1. amorphous InGaZnO4 of low density (5.53 g/cm³), O atom (bonded to 1 In, 1 Ga and 2 Zn; 3.21 Å from the defect) at interstitial H (charge +1; as a hydroxyl; nearest metals Ga at 2.3 Å, Zn at 2.6 Å, Zn at 2.7 Å, Ga at 2.9 Å and In at 3.1 Å): LAK on r2SCAN geometries (remark: such values missed their lab check; a learned potential made the glass) ¹⁷O quadrupolar coupling constant C_Q -3.74 MHz